With rev-vdW-DF2, we obtain for the elementary step N$_{2}$* → 2N* on Mo(110) in the presence of 5.3 CN* per nm² (1.12 nm² cell) (remark: this method missed its lab check on clean surfaces' barriers; the layer rearranges into a higher form than its reference, and a lower one may exist) an activation energy from the adsorbed reactant of 0.77 eV, a reverse barrier referenced to the products adsorbed separately of 2.81 eV and a ΔΔE_TS (covered − clean, each vs. gas phase) of 1.03 eV.